Calculated properties

| compound | theory | remark | E_TS − E_IS, with the adsorbed reactant as initial state [eV] |
|---|---|---|---|
| the reaction CH2C(C)CH* → CH2C(C)C* + H* on Ru(0001) | rev-vdW-DF2 | this method missed its lab check | 0.74 |